Task: estimate the DFT (LDA) result for the (001) surface of Na3SbS4 in I-43m (10.7 Å film) (remark: doubtful: it includes the strain energy of another functional's geometry).
Answer: γ_surf 0.42 J m⁻²

Q: What does DFT-PBE give for the (10-10) surface of hexagonal LaY in P6_3/mmc (thickness t = 12.7 Å)?
A: The γ_surf is 0.86 J m⁻².

Task: estimate the PBEsol+U result for the (010) surface of monoclinic ordered Hf0.5Ti0.5O2 in P2_1/m (thickness t = 5.8 Å).
Answer: E_vac − E_VBM 7.59 eV

Q: What does DFT-PBEsol give for monoclinic Na8TiSn3O12 in C2?
A: The ω_max(Γ) of the simulation cell is 583.3 cm^-1 and the enthalpy of mixing ΔH_mix from the C2/c end members Na2TiO3 and Na2SnO3 is 13.38 meV per atom.

Task: estimate the DFT-PBEsol result for the (010) surface of orthorhombic IrPd2 in Cmmm (thickness t = 17.4 Å).
Answer: electronic density of states near the Fermi level (within about 0.2 eV) 1.563 states/eV per atom

Task: estimate the DFT-PBE result for the (010) surface of orthorhombic indium monoselenide in Pnnm (thickness t = 11.1 Å).
Answer: γ_surf 0.53 J m⁻²

Q: What does DFT-PBEsol give for IrRhPt6 in P-6m2?
A: The electronic density of states near the Fermi level (within about 0.4 eV) is 1.625 states/eV per atom.

Q: What does HSE06@PBE give for a two-dimensional crystal of monoclinic ZnPS3 in C2/m (number of layers: 2)?
A: The E_vac − E_VBM is 6.70 eV.

Q: What does DFT-PBE give for V_Si^0 (site 4 of 5) in monoclinic ordered Ge0.5Si2.5N4 in Pm (supercell of 28 atoms)?
A: The total spin moment per cell is 4 μB.

Task: estimate the DFT-PBEsol result for the (11-20) surface of rhombohedral ordered Hg0.4Zn0.6S in R3m (thickness t = 5.9 Å).
Answer: electron affinity (EA) 4.26 eV

Q: What does DFT-r2SCAN give for a neutral Al vacancy (6-fold site) in θ-Al2O3 in C2/m (30-atom cell)?
A: The total spin moment per cell is 3 μB and the maximum local spin moment is 0.523 μB.

Task: estimate the DFT-PBEsol result for the (010) surface of orthorhombic ordered InBr0.5I0.5 in Amm2 (thickness t = 7.0 Å).
Answer: average nearest-neighbor distance ⟨d_NN⟩ 2.971 Å, film thickness t from the outermost nuclear positions 4.617 Å and min. internuclear distance 2.741 Å

Q: What does r2SCAN+D3(BJ) give for a neutral Te vacancy in Mo2Se3Te in P3m1 (24-atom cell, from the pure elements)?
A: The ΔE_f is 2.29 eV.

Q: What does DFT (LDA) give for a neutral Tl vacancy (next to 3 P and 1 Sb) in Tl3Al3P3SbAs2 in P31m (36-atom cell)?
A: The total spin moment per cell is 1.009 μB and the maximum local spin moment is 0.213 μB.

Task: estimate the vdW-DF result for the (100) surface of TiPdSi2 in Pmn21 (7.8 Å film).
Answer: electronic density of states near the Fermi level (within about 0.2 eV) 0.555 states/eV per atom

Task: estimate the PET-OMat-S (machine-learned potential) result for monoclinic FeMo2Ni2 in C2/m (remark: not the ground state).
Answer: v_t (polycrystal) 2.852 km/s and θ_D from the mean sound velocity 408.1 K

Q: What does DFT (LDA) give for a sheet of WMo3O12 in Cm (1 layer) (remark: doubtful)?
A: The E_vac − E_VBM is 8.71 eV.

Q: What does DFT-PBEsol give for the (001) surface of CdBiS2Cl in Pnma (18.8 Å film)?
A: The E_vac − E_VBM is 5.05 eV.

Task: estimate the SCAN result for Ge substituting for As (site 2 of 4) in Ga5AlP2As4 in Pm (25% Ge).
Answer: calculated largest gap near E_F 0.320 eV and calculated occupied-unoccupied gap 0.000 eV

Q: What does DFT (LDA) give for monoclinic PbGa2GeTe2 in C2/m?
A: The electronic density of states near the Fermi level (within about 0.4 eV) is 0.106 states/eV per atom.

Task: estimate the PET-MAD-S 1.6 (machine-learned potential) result for the (100) surface of orthorhombic ruthenium diboride (thickness t = 10.0 Å).
Answer: γ_surf 2.91 J m⁻²

Q: What does PBE+D3(BJ) give for hexagonal W4Sn3MoS16 in P-6m2?
A: The theoretical density is 6.142 g/cc, the average nearest-neighbor distance ⟨d_NN⟩ is 2.451 Å, the lattice parameter a is 6.656 Å, the unit cell dimension c is 11.98 Å, the average bond length from Mo to its 6 closest atoms is 2.389 Å and the average bond length from Sn to its 6 closest atoms is 2.559 Å.

Q: What does DFT (LDA) give for the (101) surface of tetragonal diiron boride in I4/mcm (thickness t = 7.9 Å)?
A: The E_vac − E_F is 4.81 eV.
In experiments on Fe2B (I4/mcm), the work function is 3.3 eV.

Task: estimate the MACE-MPA-0 (machine-learned potential) result for Ge_Si^0 in hexagonal ordered Ge1.5Si1.5N4 in P-6 (28-atom supercell, elemental reference states).
Answer: ΔE_f 2.55 eV

Task: estimate the DFT-PBEsol result for the (001) surface of Co3Ni2 in C2/m (3.9 Å film).
Answer: electronic density of states near the Fermi level (within about 0.2 eV) 1.532 states/eV per atom, spin polarisation in the vicinity of the Fermi level -80.36 % and maximum local spin moment 1.834 μB

Q: What does PBE0@PBE give for a sheet of HfZrS4 in C2/m (1 layer)?
A: The calculated lowest direct bandgap is 2.761 eV.

Q: What does DFT-r2SCAN give for B1 zinc oxide?
A: The G_VRH is 74.52 GPa, the isotropic Young's modulus in the Voigt–Reuss–Hill (VRH) scheme is 198.1 GPa, the C11 is 261.8 GPa, the C12 is 158.7 GPa, the C44 is 95.39 GPa and the Poisson's ratio (Hill) is 0.329.
Experiment gives ZnO (P63mc) a shear modulus of 47 GPa and a Young's modulus of 127 GPa (ceramic, 298 K, extrapolated to zero porosity). Experiment gives ZnO (wurtzite, P63mc) a Poisson's ratio of 0.35 (single crystal, average computed from measured stiffnesses).

Q: What does MACE-MPA-0 (machine-learned potential) give for orthorhombic Cd3SSe2 in Imm2?
A: The formation energy is -0.64 eV/atom.

Task: estimate the DFT-PBEsol result for C_Ge in rhombohedral ordered Si0.5Ge0.25Sn0.25 in R3m (site fraction 1/7).
Answer: electronic density of states near the Fermi level (within about 0.4 eV) 0.070 states/eV per atom

Q: What does TPSS give for cubic ordered GaSb0.75As0.25 in P-43m (remark: doubtful: it includes the strain energy of another functional's geometry)?
A: The enthalpy of mixing ΔH_mix from the F-43m end members GaAs and GaSb is 20.80 meV per atom.

Task: estimate the DFT-r2SCAN result for WTaSTe3 in Pm.
Answer: electronic density of states near the Fermi level (within about 0.4 eV) 0.380 states/eV per atom

Q: What does DFT-r2SCAN give for a neutral C vacancy in Ta4GeC3 in P-43m (64-atom cell)?
A: The electronic density of states near the Fermi level (within about 0.4 eV) is 0.427 states/eV per atom.